First-principles data

CaF2-type cobalt disilicide (110), 5.7 Å thick film
functional: PBE
surface energy per unit area: 1.7 J m⁻²

orthorhombic Cd3SSeTe (Imm2, #44), (010) slab, 8.8 Å slab
functional: Stillinger-Weber (force field)
surface energy per unit area: 0.7 J m⁻²

TiNbSi<sub>4</sub> (110) (F222, #22), 4.1 Å thick film
functional: PBEsol
surface energy per unit area: 2.2 J m⁻²

InGaS<sub>2</sub> (100) (Pmn2<sub>1</sub>, #31), 5.7 Å thick film
functional: PBE
remark: doubtful: it includes the strain energy of another functional's geometry
surface energy per unit area: 0.6 J m⁻²

Pb3Cd2Se5 (C2/m), (010) surface, 6.0 Å film
functional: r2SCAN
surface energy per unit area: 0.2 J m⁻²

K2PbPCl (Cmmm), (100) surface, 13.1 Å film
functional: PBE
surface energy per unit area: 0.0 J m⁻²

In<sub>2</sub>CS (11-20) (R3m, #160), 3.8 Å thick film
functional: MACE-MPA-0 (machine-learned potential)
surface energy per unit area: 0.5 J m⁻²

c-boron monophosphide (110), 14.4 Å thick film
functional: PBE+D3(BJ)
remark: doubtful: it includes the strain energy of another functional's geometry
surface energy per unit area: 2.4 J m⁻²

ZnSnSb2 (I-42d), (110) surface, 6.6 Å film
functional: SCAN
remark: doubtful: it includes the strain energy of another functional's geometry
surface energy per unit area: 0.6 J m⁻²

Hf<sub>2</sub>TiN<sub>3</sub> (10-10) (P-3m1, #164), 8.2 Å thick film
functional: PET-MAD-S 1.6 (machine-learned potential)
surface energy per unit area: 2.8 J m⁻²

manganese disulphide (001) (Pa-3, #205), 10.9 Å thick film
functional: PBEsol
surface energy per unit area: 1.2 J m⁻²

niobium monophosphide (110) (I4<sub>1</sub>md, #109), 4.7 Å thick film
functional: PBE
remark: doubtful: it includes the strain energy of another functional's geometry
surface energy per unit area: 2.0 J m⁻²

rock-salt silver monochloride (001) (Fm-3m, #225), 10.9 Å thick film
functional: PBE+D3
remark: doubtful: it includes the strain energy of another functional's geometry
surface energy per unit area: 0.4 J m⁻²

wurtzite AlP (P63mc), (11-20) surface, 5.8 Å film
functional: PBE+D3
remark: doubtful: it includes the strain energy of another functional's geometry
surface energy per unit area: 1.1 J m⁻²

Be<sub>3</sub>CdS<sub>3</sub>Se (11-20) (R3m, #160), 7.2 Å thick film
functional: PBEsol
surface energy per unit area: 0.3 J m⁻²

titanium(IV) oxide (001) (Pnma, #62), 18.1 Å thick film
functional: PBEsol
surface energy per unit area: 0.8 J m⁻²
lab value: TiO2 (rutile, P42/mnm): mean surface energy 2.2 J/m² (calorimetry)

In<sub>3</sub>NP<sub>2</sub> (11-20) (P3m1, #156), 7.9 Å thick film
functional: LDA
remark: doubtful: it includes the strain energy of another functional's geometry
surface energy per unit area: 0.6 J m⁻²

Cd<sub>5</sub>S<sub>3</sub>SeTe (11-20) (R3m, #160), 4.2 Å thick film
functional: PBE
remark: doubtful: it includes the strain energy of another functional's geometry
surface energy per unit area: 0.3 J m⁻²

CoAg (10-10) (R-3m, #166), 6.3 Å thick film
functional: r2SCAN
remark: doubtful: it includes the strain energy of another functional's geometry
surface energy per unit area: 1.1 J m⁻²

rhombohedral InGaAl2P4 (R3m, #160), (11-20) face, 9.8 Å slab
functional: r2SCAN
remark: doubtful: it includes the strain energy of another functional's geometry
surface energy per unit area: 0.9 J m⁻²

Cs<sub>3</sub>K<sub>2</sub>Cl<sub>5</sub> (110) (P4/mmm, #123), 11.5 Å thick film
functional: PBE
surface energy per unit area: 0.1 J m⁻²

HgZnSe<sub>2</sub> (11-20) (R3m, #160), 6.2 Å thick film
functional: LDA
surface energy per unit area: 0.4 J m⁻²

PtGeO<sub>3</sub> (010) (Cc, #9), 5.9 Å thick film
functional: PBEsol
surface energy per unit area: 1.3 J m⁻²

Rb<sub>2</sub>SbCl<sub>6</sub> (111) (Fm-3m, #225), 5.8 Å thick film
functional: optB88-vdW
remark: doubtful: it includes the strain energy of another functional's geometry
surface energy per unit area: 0.2 J m⁻²